Q: What does DFT (r2SCAN) give for an O atom (bonded to 2 Ga and 1 Zn; 3.48 Å from the defect) at an O vacancy holding two H (charge 0; as two H on metals; the missing O was bonded to 3 In and 1 Zn; nearest metals In at 2.1 Å, Zn at 2.3 Å, In at 2.5 Å, In at 2.6 Å and Zn at 3.4 Å) in amorphous In-Ga-Zn oxide (In:Ga:Zn = 1:1:2) (remark: such values missed their lab check; a learned potential made the glass; includes a lasting rearrangement of the glass)?
A: The ¹⁷O quadrupole coupling constant (C_Q) is 5.26 MHz and the electric field gradient asymmetry parameter is 0.57.

Q: What does HSE06 on r²SCAN geometries give for an O atom (bonded to 1 In and 2 Zn; 3.81 Å from the defect) at interstitial H (charge -1; as a hydroxyl; nearest metals Zn at 2.3 Å, Zn at 2.5 Å, Zn at 2.6 Å, In at 2.7 Å and Zn at 3.0 Å) in amorphous ternary oxide containing indium and zinc in a mole ratio of 1 to 3 (remark: such values missed their lab check; a learned potential made the glass; it may ionize in a larger cell; metals trap two of the electrons, and in HSE06 such forms are almost never as stable as charge +1)?
A: The ¹⁷O quadrupole coupling constant (C_Q) is 3.92 MHz.

Q: What does HSE06 on r²SCAN geometries give for an O atom (bonded to 2 In and 2 Zn; 3.17 Å from the defect) at an O vacancy holding one H (charge +1; as H on metal; the missing O was bonded to 1 In, 1 Ga and 1 Zn; nearest metals In at 2.0 Å, Zn at 2.0 Å, Ga at 3.4 Å, In at 3.6 Å and Zn at 4.1 Å) in amorphous InGaZnO4 of low density (4.75 g/cm³) (remark: such values missed their lab check; a learned potential made the glass)?
A: The ¹⁷O quadrupole coupling constant (C_Q) is 1.56 MHz.

Task: estimate the LAK on r²SCAN geometries result for an O atom (bonded to 1 In and 3 Zn; 3.40 Å from the defect) at an O vacancy holding one H (charge -1; as H on metal; the missing O was bonded to 1 In, 1 Ga and 2 Zn; nearest metals Zn at 1.9 Å, Ga at 1.9 Å, In at 2.2 Å, Zn at 2.3 Å and Zn at 3.4 Å) in amorphous In-Ga-Zn-O (In:Ga:Zn = 5:1:6) (remark: such values missed their lab check; a learned potential made the glass; it may ionize in a larger cell; metals trap two of the electrons, and in HSE06 such forms are almost never as stable as charge +1).
Answer: ¹⁷O quadrupole coupling constant (C_Q) -4.87 MHz